First-principles data

PBE0-D3(BJ) gives the gas-phase reaction AsMe2(NHMe) → AsMe2 + NHMe (remark: not checked against measurements) an enthalpy of bond dissociation at 298 K of 252.2 kJ mol⁻¹ and a ΔS_rxn at 298 K and 1 bar of 178 J/(mol K).
CCSD(T)//PBE0-D3(BJ) predicts that the gas-phase reaction P(iBu)3 → P(iBu)2 + iBu has an enthalpy of bond dissociation at 298 K of 299.1 kJ mol⁻¹.
ωB97M(2)//PBE0-D3(BJ) predicts that the gas-phase reaction YCp2(SH) → YCp2 + SH (remark: not checked against measurements) has an enthalpy of bond dissociation at 298 K of 413.2 kJ mol⁻¹.
ωB97M-V//PBE0-D3(BJ) gives the gas-phase reaction Sn(NMe2)3(OiPr) → Sn(NMe2)2(OiPr) + NMe2 (remark: not checked against measurements) an enthalpy of bond dissociation at 298 K of 241.4 kJ mol⁻¹, a Gibbs free energy of reaction at 298 K and 1 bar of 182 kJ mol⁻¹, a Gibbs free energy of reaction at 500 K and 1 bar of 141 kJ mol⁻¹ and a Gibbs free energy of reaction at 700 K and 1 bar of 100 kJ mol⁻¹.
r²SCAN-D4//PBE0-D3(BJ) gives the gas-phase reaction SiMe3(NHtBu) → SiMe3 + NHtBu (remark: not checked against measurements) an enthalpy of bond dissociation at 298 K of 391.5 kJ mol⁻¹.
ωB97M(2)//PBE0-D3(BJ) predicts that the gas-phase reaction As(OiPr)3 → As(OiPr)2 + OiPr (remark: not checked against measurements) has an enthalpy of bond dissociation at 298 K of 340.5 kJ mol⁻¹.
ωB97M-V//PBE0-D3(BJ) predicts that the gas-phase reaction Sb(OH)3 → Sb(OH)2 + OH (remark: not checked against measurements) has an enthalpy of bond dissociation at 298 K of 376.5 kJ mol⁻¹, a Gibbs free energy of reaction at 298 K and 1 bar of 330 kJ mol⁻¹, a Gibbs free energy of reaction at 500 K and 1 bar of 299 kJ mol⁻¹ and a Gibbs free energy of reaction at 700 K and 1 bar of 268 kJ mol⁻¹.
r²SCAN-D4//PBE0-D3(BJ) gives the gas-phase reaction AlCl2Br → AlCl2 + Br (remark: not checked against measurements) an enthalpy of bond dissociation at 298 K of 405.5 kJ mol⁻¹.
CCSD(T)//PBE0-D3(BJ) gives the gas-phase reaction YI3 → YI2 + I (remark: not checked against measurements) an enthalpy of bond dissociation at 298 K of 374.5 kJ mol⁻¹.
r²SCAN-D4//PBE0-D3(BJ) gives the gas-phase reaction CF4 → CF3 + F an enthalpy of bond dissociation at 298 K of 525.0 kJ mol⁻¹.
ωB97M-V//PBE0-D3(BJ) predicts that the gas-phase reaction ReI5 → ReI4 + I (remark: unsure, as CCSD(T) disagrees; a ground state's spin is unsure) has an enthalpy of bond dissociation at 298 K of 104.4 kJ mol⁻¹, a Gibbs free energy of reaction at 298 K and 1 bar of 61 kJ mol⁻¹, a Gibbs free energy of reaction at 500 K and 1 bar of 30 kJ mol⁻¹ and a Gibbs free energy of reaction at 700 K and 1 bar of 0.0 kJ mol⁻¹.
r²SCAN-D4//PBE0-D3(BJ) gives the gas-phase reaction Ta(NEtMe)5 → Ta(NEtMe)4 + NEtMe (remark: not checked against measurements) an enthalpy of bond dissociation at 298 K of 267.0 kJ mol⁻¹.
ωB97M-V//PBE0-D3(BJ) gives the gas-phase reaction SbMe2(SMe) → SbMe2 + SMe (remark: not checked against measurements) an enthalpy of bond dissociation at 298 K of 245.2 kJ mol⁻¹, a Gibbs free energy of reaction at 298 K and 1 bar of 200 kJ mol⁻¹, a Gibbs free energy of reaction at 500 K and 1 bar of 168 kJ mol⁻¹ and a Gibbs free energy of reaction at 700 K and 1 bar of 136 kJ mol⁻¹.
PBE0-D3(BJ) predicts that the gas-phase reaction ZnMe(OEt) → ZnMe + OEt (remark: not checked against measurements) has an enthalpy of bond dissociation at 298 K of 341.5 kJ mol⁻¹ and a ΔS_rxn at 298 K and 1 bar of 153 J/(mol K).
PBE0-D3(BJ) gives the gas-phase reaction SiH3(hfac) → SiH3 + hfac (hfac: hexafluoroacetylacetonato) (remark: not checked against measurements) an enthalpy of bond dissociation at 298 K of 386.6 kJ mol⁻¹ and a ΔS_rxn at 298 K and 1 bar of 180 J/(mol K).
CCSD(T)//PBE0-D3(BJ) predicts that the gas-phase reaction SnCl3(OH) → SnCl2(OH) + Cl has an enthalpy of bond dissociation at 298 K of 350.8 kJ mol⁻¹.
ωB97M(2)//PBE0-D3(BJ) predicts that the gas-phase reaction La(SH)3 → La(SH)2 + SH (remark: not checked against measurements) has an enthalpy of bond dissociation at 298 K of 391.1 kJ mol⁻¹.
ωB97M-V//PBE0-D3(BJ) predicts that the gas-phase reaction WCl(OiPr)5 → W(OiPr)5 + Cl has an enthalpy of bond dissociation at 298 K of 329.6 kJ mol⁻¹, a Gibbs free energy of reaction at 298 K and 1 bar of 284 kJ mol⁻¹, a Gibbs free energy of reaction at 500 K and 1 bar of 253 kJ mol⁻¹ and a Gibbs free energy of reaction at 700 K and 1 bar of 222 kJ mol⁻¹.
ωB97M-V//PBE0-D3(BJ) predicts that the gas-phase reaction Zr(nBu)(NMe2)3 → Zr(NMe2)3 + nBu (remark: not checked against measurements) has an enthalpy of bond dissociation at 298 K of 296.3 kJ mol⁻¹, a Gibbs free energy of reaction at 298 K and 1 bar of 238 kJ mol⁻¹, a Gibbs free energy of reaction at 500 K and 1 bar of 196 kJ mol⁻¹ and a Gibbs free energy of reaction at 700 K and 1 bar of 155 kJ mol⁻¹.
CCSD(T)//PBE0-D3(BJ) gives the gas-phase reaction SnH2F2 → SnH2F + F an enthalpy of bond dissociation at 298 K of 494.0 kJ mol⁻¹.
ωB97M-V//PBE0-D3(BJ) predicts that the gas-phase reaction Sn(NMe2) → Sn + NMe2 (remark: not checked against measurements; spin-orbit coupling is treated only roughly) has an enthalpy of bond dissociation at 298 K of 227.5 kJ mol⁻¹, a Gibbs free energy of reaction at 298 K and 1 bar of 191 kJ mol⁻¹, a Gibbs free energy of reaction at 500 K and 1 bar of 166 kJ mol⁻¹ and a Gibbs free energy of reaction at 700 K and 1 bar of 142 kJ mol⁻¹.
PBE0-D3(BJ) gives the gas-phase reaction BH2(iBu) → BH2 + iBu (remark: not checked against measurements) an enthalpy of bond dissociation at 298 K of 422.4 kJ mol⁻¹ and a ΔS_rxn at 298 K and 1 bar of 166 J/(mol K).
ωB97M-V//PBE0-D3(BJ) predicts that the gas-phase reaction SnCl2(NH2)2 → SnCl2(NH2) + NH2 (remark: not checked against measurements) has an enthalpy of bond dissociation at 298 K of 300.8 kJ mol⁻¹, a Gibbs free energy of reaction at 298 K and 1 bar of 253 kJ mol⁻¹, a Gibbs free energy of reaction at 500 K and 1 bar of 220 kJ mol⁻¹ and a Gibbs free energy of reaction at 700 K and 1 bar of 188 kJ mol⁻¹.
PBE0-D3(BJ) predicts that the gas-phase reaction VCl3Br → VCl3 + Br has an enthalpy of bond dissociation at 298 K of 230.8 kJ mol⁻¹ and a ΔS_rxn at 298 K and 1 bar of 132 J/(mol K).